r2SCAN+rVV10 run on tetragonal Ba3Mn2Cu4As2Te4 [I4/mmm, #139] finished: V/N = 24.6 Å³ per atom
r²SCAN run on orthorhombic Pa-Ni compound PaNi [Cmcm, #63] finished: crystal density = 13.17 g/cc, cohesive energy (E_coh) = 5.84 eV per atom, total density of states (TDOS) at E_F = 1.069 per eV per atom